Simulation summary

tetragonal PbCdPF (P4/nmm) by DFT (LDA) -> heat of formation -0.9 eV atom⁻¹
TaMoIr3Co3 (Amm2) by DFT-r2SCAN (remark: doubtful: it includes the strain energy of another functional's geometry) -> heat of formation -0.2 eV atom⁻¹
MnSnNSb (P3m1) by DFT-PBEsol -> heat of formation 0.3 eV atom⁻¹
tetragonal neodymium iridium germanide NdIrGe₃ (I4mm) by PET-OMat-S (machine-learned potential) -> heat of formation -0.7 eV atom⁻¹
InBi (P63/mmc) by DFT-r2SCAN -> heat of formation 0.0 eV atom⁻¹
Pb3Cd3STe5 (Pmmm) by WC (remark: doubtful: it includes the strain energy of another functional's geometry) -> heat of formation -0.3 eV atom⁻¹
orthorhombic titanium palladium germanide TiPdGe₂ (Pmn2₁) by SCAN (remark: doubtful: it includes the strain energy of another functional's geometry) -> heat of formation -0.5 eV atom⁻¹
TiV2 (Fd-3m) by DFT-PBEsol -> heat of formation 0.1 eV atom⁻¹
orthorhombic chromium niobium oxide CrNbO₄ (Cmmm) by DFT-PBEsol -> heat of formation -2.4 eV atom⁻¹
monoclinic TaNb₃S₇Te (Cm) by DFT-PBEsol (remark: doubtful: it includes the strain energy of another functional's geometry) -> heat of formation -1.1 eV atom⁻¹
tetragonal GeIn₂S₂Te₂ (I4̄m2) by DFT-r2SCAN (remark: doubtful: it includes the strain energy of another functional's geometry) -> heat of formation -0.3 eV atom⁻¹
rhombohedral LiHSbNbO₆ (R3) by SevenNet-l3i5+D3(BJ) (machine-learned potential) -> heat of formation -1.8 eV atom⁻¹
orthorhombic strontium silver zirconium sulfide SrAg₂ZrS₄ (Cmm2) by DFT-r2SCAN -> heat of formation -1.3 eV atom⁻¹
trigonal magnesium zinc oxide Mg₃Zn₅O₈ (P3m1), P3m1-ordered, unlike-pair fraction 38% by PBE+D3(BJ) (remark: doubtful: it includes the strain energy of another functional's geometry) -> heat of formation -1.9 eV atom⁻¹
orthorhombic yttrium iron silicide Y₃Fe₂Si₃ (Cmcm) by DFT-PBE -> heat of formation -0.7 eV atom⁻¹
monoclinic As₃SbSe₃Te₃ (Cm) by DFT-PBEsol -> heat of formation -0.1 eV atom⁻¹
Lu2In3Zn3 (Pmm2) by DFT-PBE -> heat of formation -0.3 eV atom⁻¹
tetragonal strontium zirconium titanium oxide Sr₂ZrTiO₆ (I4/m) by DFT-PBE (remark: doubtful: it includes the strain energy of another functional's geometry) -> heat of formation -3.2 eV atom⁻¹
orthorhombic lead bismuth tantalum oxide Pb₂BiTaO₆ (Pmm2) by DFT-PBE (remark: doubtful: it includes the strain energy of another functional's geometry) -> heat of formation -1.6 eV atom⁻¹
triclinic Mg-Mn-Al compound Mg₃Mn₄Al₂ (P1̄) by DFT-PBE -> heat of formation 0.1 eV atom⁻¹
cubic magnesium calcium aluminum oxide MgCaAl₄O₈ (F4̄3m) by DFT (LDA) (remark: doubtful: it includes the strain energy of another functional's geometry) -> heat of formation -3.3 eV atom⁻¹
monoclinic Zn₃P₂O₈ (C2/c) by MACE-MPA-0 (machine-learned potential) -> heat of formation -2.1 eV atom⁻¹ [measured: Zn3P2O8 (phase not stated): formation enthalpy = -2899.5 kJ/mol, or -2.3116 eV/atom (298 K)]
M'-LuTaO₄ by MACE-MPA-0 (machine-learned potential) (remark: doubtful: it relaxed to a cell whose proportions differ from the given one's by over 8%) -> heat of formation -3.5 eV atom⁻¹
orthorhombic hafnium tantalum silicide HfTaSi (Ima2) by PET-OMAD-S (machine-learned potential) -> heat of formation -0.7 eV atom⁻¹
LiKBr2 (P4/mmm) by DFT-PBE -> heat of formation -1.5 eV atom⁻¹
RbAgO (I4/mmm) by RPBE (remark: doubtful: it includes the strain energy of another functional's geometry) -> heat of formation -0.7 eV atom⁻¹
tetragonal molybdenum tantalum nitride MoTaN₂ (P4/mmm) by DFT-PBE (remark: doubtful: it includes the strain energy of another functional's geometry) -> heat of formation -0.5 eV atom⁻¹
trigonal gallium aluminum phosphide Ga₅AlP₆ (P31m) by DFT-PBEsol -> heat of formation -0.4 eV atom⁻¹
cubic europium gold antimonide EuAu₄Sb₁₂ (Im3̄) by PBE+U -> heat of formation -0.1 eV atom⁻¹
orthorhombic lithium niobium oxide LiNbO₃ (Cmcm) by SevenNet-l3i5 (machine-learned potential) -> heat of formation -2.4 eV atom⁻¹ [measured: LiNbO3 (R3c): formation enthalpy = -1338 kJ/mol]
monoclinic tantalum iridium oxide TaIrO₄ (P2₁/c) by RPBE -> heat of formation -1.8 eV atom⁻¹
trigonal SnMoS₂Se₂ (P3m1) by PBE+D3(BJ) -> heat of formation -0.4 eV atom⁻¹